Calculated properties

Ga vacancy near the pseudomorphic Al$_{0.5}$Ga$_{0.5}$N/GaN(0001) interface, 3.6 Å into the GaN from interface 1, the Ga face, (0001), of GaN against Al0.5Ga0.5N, at a site bonded to 4 N by HISS (remark: one site in one model; the defect moves or rebonds away from this site; includes a wider rearrangement of the stack; the same calculation in HSE06 missed its lab check) => E$_{t}$ − E$_{v}$ (+4/+3), GaN 0.55 eV
an O vacancy near the interface of HfO2 on GaN(0001), 3.9 Å into the amorphous HfO2 from interface 2, the N face, (000-1), of GaN against HfO2, at a site bonded to 4 Hf by TASK (remark: one site in one model; one charge is only metastable; the defect moves or rebonds away from this site; a lower structure may be missing; the same calculation in HSE06 missed its lab check) => E$_{t}$ − E$_{v}$ (+2/+1), GaN 4.17 eV, E$_{t}$ − E$_{v}$ (+2/0), GaN 3.29 eV
O vacancy plus F close to the interface between SiO$_{2}$ and a polar face of GaN, 1.4 Å into the amorphous SiO2 from interface 2, the N face, (000-1), of GaN against SiO2 by HSE06 (remark: one site in one model; one charge is only metastable; this method missed its lab check) => E$_{t}$ − E$_{v}$ (+1/0), GaN 3.90 eV
Al-vacancy defect near the interface of pseudomorphically strained Al$_{0.25}$Ga$_{0.75}$N on GaN(0001), 3.5 Å into the Al0.25Ga0.75N from interface 2, the N face, (000-1), of GaN against Al0.25Ga0.75N, at a site bonded to 4 N by HISS (remark: one site in one model; the same calculation in HSE06 missed its lab check) => E$_{t}$ − E$_{v}$ (0/-1), GaN 1.63 eV, E$_{t}$ − E$_{v}$ (-1/-2), GaN 2.19 eV, E$_{t}$ − E$_{v}$ (-2/-3), GaN 2.63 eV
interstitial oxygen close to the interface between Al$_{2}$SiO$_{5}$ and GaN(0001), 1.3 Å into the amorphous Al2SiO5 from interface 2, the N face, (000-1), of GaN against Al2SiO5, bonded to 2 Al + 1 Si at charge +2, bonded to 3 Al at charge -2 by HSE06 (remark: one site in one model; includes a wider rearrangement of the stack; the defect moves or rebonds away from this site; its depth differs with its charge; this method missed its lab check) => E$_{t}$ − E$_{v}$ (0/-2), GaN 1.72 eV, energy from the 0/-2 defect transition level up to the GaN CBM 1.49 eV, E$_{t}$ − E$_{v}$ (0/-2), a-Al$_{2}$SiO$_{5}$ 2.65 eV, E$_{C}$ − E$_{t}$ (0/-2, a-Al$_{2}$SiO$_{5}$) 3.07 eV
V_N + 2H defect close to the interface of Si$_{3}$N$_{4}$ on the polar faces of GaN, 1.4 Å into the GaN from interface 1, the Ga face, (0001), of GaN against Si3N4 by TASK (remark: one site in one model; a metastable level in HSE06; the passivant doesn't stay bonded at the defect; its depth differs with its charge; the same calculation in HSE06 missed its lab check) => E$_{t}$ − E$_{v}$ (+3/+2), GaN 1.71 eV, E$_{t}$ − E$_{v}$ (+2/+1), GaN 1.11 eV
Ga vacancy-H complex in the near-interface region of Al2O3 on (0001) GaN, distance from interface 1 3.4 Å, within GaN, (0001) Ga-face in contact with Al2O3 by r2SCAN (remark: one site in one model; the defect moves or rebonds away from this site; includes a wider rearrangement of the stack; the same calculation in HSE06 missed its lab check) => E$_{t}$ − E$_{v}$ (+4/+3), GaN 0.12 eV, E$_{t}$ − E$_{v}$ (+3/-1), GaN 0.97 eV